Simulation summary

We ran r²SCAN on CuAg3Au4 in I4/mmm and found that its bare intraband plasma frequency ħω_p is 8.47 eV, its lowest bare plasma energy over all polarisations is 8.09 eV, its −ε_1/ε_2 at 633 nm is 4.4, its solar absorptance of an opaque sample is 18 %, its T_lum (film thickness 10 nm) is 56 % and its width of the photon-energy range with hyperbolic dispersion is 0.00 eV.
We ran r²SCAN on AlCuPdHf in F-43m and found that its bare intraband plasma frequency ħω_p is 4.25 eV, its first (lowest) plasmon energy is 15.47 eV, its interband absorption onset energy is 0.42 eV, its −ε_1/ε_2 at 633 nm is 0.35, its solar absorptance of an opaque sample is 48 % and its T_lum (film thickness 10 nm) is 39 %.
We ran r²SCAN on Rh2Nb2Ti3 in I4/mmm and found that its bare intraband plasma frequency ħω_p is 4.10 eV, its lowest bare plasma energy over all polarisations is 2.28 eV, its first (lowest) plasmon energy is 11.17 eV, its −ε_1/ε_2 at 633 nm is 0.54, its solar absorptance of an opaque sample is 35 % and its T_lum (film thickness 10 nm) is 23 %.
When Ag5AuIn2 in Pbam is calculated with r²SCAN, the bare intraband plasma frequency ħω_p is 7.65 eV, the lowest bare plasma energy over all polarisations is 7.50 eV, the −ε_1/ε_2 at 633 nm is 2.2, the solar absorptance of an opaque sample is 17 %, the T_lum (film thickness 10 nm) is 33 % and the width of the photon-energy range with hyperbolic dispersion is 0.00 eV.